First-principles data

Within r2SCAN+rVV10, the band of the skeletal bend at N bonded to two C and Ge (mixed with the skeletal bend at Ge bonded to three Ge and N; one mode per cell) at the reacting site after the step Hf(NEtMe)4 → Hf(NEtMe)3* + NEtMe* on bare p(2x2) Ge(100) slab with buckled Ge–Ge dimers (1.3 nm² cell) (remark: not checked against measurements; the product may have lower forms) is found to have an infrared intensity per cell for polarization perpendicular to the surface of 0.3 km/mol. Within PBEsol on HSE06 geometries, the (Y(Al) + Oᵢ) complex in alpha-Al₂O₃ in R3̄c (charge +1, spin 1/2, about C1 symmetry, nucleus: O with 1 O at 1.32 Å, 2 Al at 1.90 to 2.09 Å and 1 Y at 2.44 Å, 1.32 Å from the atom with the most spin) is found to have a ¹⁷O A_iso of -10.5 MHz, a ¹⁷O dipolar hyperfine coupling T (A∥ = a_iso + 2T) of -45.9 MHz, a ¹⁷O NQCC of -14.0 MHz and an atomic spin population (Voronoi partitioning) of 0.250 electrons. aqueous [AsO2(C2O4)]³⁻ (trigonal pyramidal, singlet, ligand bound by 1 carboxyl O; ligand, in any protonation state: oxalate) was studied in B3LYP-D4/C-PCM with no outer waters, where its harmonic frequency of the highest-energy normal mode equals 1583 cm^-1. Within DD-PBE0, an O vacancy in amorphous In-Y oxide (In:Y = 5:1) (mean over sites, Fermi level at the conduction band minimum, against ½O2) (remark: a learned potential made the glass; not checked against measurements; some of its traps are shallow in r2SCAN, and may ionise in a larger cell; at some sites another trap is over 1 eV lower) is found to have an E_f (q = 0) of 3.62 eV. A surface Zn atom (bonded to 4 O, and to Cl of the adsorbate; 1.0 Å below the adsorbate-free surface's top heavy atom) beside intact adsorbed BCl3 on hydroxyl-covered wurtzite-type ZnO(0001) bearing 5.6 bridge-bonded OH groups per square nanometer (coverage 0.92 per nm²) was studied in PBEsol ΔSCF on r2SCAN+rVV10 geometries (remark: its lab check passed, but had no case like this; the slab has an unscreened polarization field; the slab's own field lowers the top's lines by roughly 0.2 eV against the substrate's; at best metastable, as a reacted form is lower; a bond of the surface opens), where its zinc 2p3/2 core-electron binding energy shift (ΔCEBE) from the same level in the substrate equals -0.04 eV. A Coᵢ center in HfZrO₄ in Cmmm was studied in HSE06 hybrid DFT (remark: a lower state may be missing; this method missed its lab check on levels), where its zero-phonon line for hole capture in charge state +1 equals 3.23 eV, its reorganisation energy λ for hole capture by a centre of charge +1 equals 1.08 eV, its mean energy of the phonons coupled to hole capture by a centre of charge +1 equals 61 meV, its Huang–Rhys factor S (lower bound, hole capture, q = +1) equals 17.6, its classical barrier ΔE_b for non-radiative hole capture in the +1 charge state equals 1.06 eV and its peak photon energy emitted if hole capture by the +1 charge state is radiative equals 2.14 eV. A W(Si) center in Si (charge -1, spin 1/2, about D2d symmetry, nucleus: Si with 4 Si at 2.35 to 2.36 Å, 5.95 Å from the atom with the most spin, mean of 4 alike) was studied in DD-PBE0 on HSE06 geometries (remark: the isotropic part lacks core polarization), where its Fermi-contact hyperfine coupling a for silicon-29 equals -2.35 MHz and its anisotropic part b of the silicon-29 hyperfine interaction (where A∥ = a + 2b) equals -0.52 MHz. Within RPBE on rescaled r2SCAN geometries, a freestanding (101̄0) thin film (t = 0.78 nm) of TaSi₂ in P6₂22 (11 atomic layers, both faces Si-terminated and cut 0.66 Å above the next Si layer) (remark: not checked against measurements) is found to have a formation energy per atom relative to the bulk compound at 0 K (chemical potential of excess atoms taken from silicon in the diamond structure) of 0.419 eV atom⁻¹ and an excess energy normalized by nominal surface area (T = 0 K, extra atoms referred to diamond-phase Si) of 1.79 J/m2. Within RPBE//r2SCAN+rVV10, the reaction OH(surface) + 1/2 F2(g) → F(surface) + 1/2 O2(g) + 1/2 H2(g) on α-quartz SiO2(10-10) with 7.6 vicinal silanols per nm², after replacing 2.3 OH per nm² by F (1.31 nm² cell) (remark: not checked against measurements) is found to have a mean reaction energy between zero coverage and this coverage of -0.59 eV. Within PBEsol on rescaled r2SCAN geometries, cleavage fracture on a (111) plane decorated with Ru_Co substitutional defects in CoSi₂ in Fm3̄m (fluorite-type structure, 2.05 Ru per nm² or 1 per 4 primitive cells of the plane, neutral cell, cut between atomic planes 1.53 Å apart, with Si outermost on both sides) (remark: not checked against measurements) is found to have a segregation energy per Ru atom from the bulk to the relaxed fracture surface (negative for an embrittler) of -0.40 eV, a relative shift of the relaxed separation work from the pure-crystal value of -3.8 % and an ideal work of separation to form two relaxed surfaces of 3.29 J/m2. missing oxygen atom in amorphous In-Nb oxide with an In-to-Nb atomic ratio of 5:1 (8 sampled sites that can trap electrons, Fermi level at the conduction band minimum) was studied in HSE06 (relaxed in HSE06) (remark: a learned potential made the glass; not checked against measurements; single trapped electrons weren't searched, and may be lower in hybrids), where its fraction of sites where charge state +2 has the lowest formation energy equals 62 % and its fraction of sites where charge state 0 has the lowest formation energy equals 38 %. Within PBE0-D3(BJ)/SMD//B3LYP-D4, the wet-etch scission of the Si-O bond in the silicon oxynitride cluster Si(NH₂)₃-OSiH₃ by 2 × HF (3 further explicit waters, etchant at 1 mol/L, its parts already together, associative path) (remark: this method missed its lab check) is found to have a relative Gibbs energy of intermediate 3 (adduct, 25 °C, separated reactants = 0) of -100.7 kJ/mol, a G(TS4) − G(separated reactants) for Si-O cleavage at 25 °C of -28.2 kJ/mol and a ΔG(separated reactants → product complex) at 25 °C of -84.0 kJ/mol. the reaction Si2H6* + Cl* → SiH3SiH2* + HCl* on Ru/Si-terminated CsCl-type RuSi(110) precovered with 7.2 Cl per nm² (0.97 nm² cell) was studied in optB88-vdW//rev-vdW-DF2 (remark: the same calculation in rev-vdW-DF2 missed its lab check on clean surfaces' barriers; the barrier may be far too high, as the path may not begin at the reactant's lowest pose; the layer rearranges into a higher form than its reference, and a lower one may exist; it binds differently on the clean surface), where its change in apparent activation energy relative to the clean surface, both measured from the gas phase equals 1.84 eV. The reaction O-H* + O-Zr(NMe2)3* → (O)2Zr(NMe2)2* + HNMe2 (later ligand exchange; following O-H* + Zr(NMe2)4 → O-Zr(NMe2)3* + HNMe2; the grafted Zr is bonded to two O and one OH of the surface) on monoclinic HfO₂(001) bearing 7.6 bridging OH per nm² (hydroxylated) (1.06 nm² cell) was studied in transition-state theory on HSE06-D3(BJ)//r2SCAN+rVV10 (remark: r2SCAN+rVV10 missed its lab check on barriers), where its log₁₀(k/s⁻¹) for barrier crossing at 100 °C equals 7.0, its log₁₀(k/s⁻¹) for barrier crossing at 200 °C equals 8.1, its log₁₀(k/s⁻¹) for barrier crossing at 300 °C equals 8.9 and its log₁₀(k/s⁻¹) for barrier crossing at 400 °C equals 9.4. the reaction CoCp(CO)2* → CoCp(CO)* + CO* on Co/Si-terminated CoSi(100) precovered with 20.5 Co per nm² (1.56 nm² cell) was studied in RPBE//rev-vdW-DF2 (remark: may include the slab's own magnetism; no saddle was found on the path; it binds differently on the clean surface), where its E_max(covered) − E_max(clean) along the proposed path, each referenced to the gas equals -0.44 eV. diffusion of the Si self-interstitial along the coincidence interface of tetragonal MoSi2(110) with Si-terminated 3C-SiC(111) (matched at 4:9 surface cells, rotated by 0.1°, SiC strained by -2% and -2.3%) was studied in DFT (PBEsol) (remark: the same calculation in r2SCAN missed its lab check; an idealized interface), where its E_seg relative to the same defect in bulk MoSi₂ (negative = bound) equals -2.57 eV.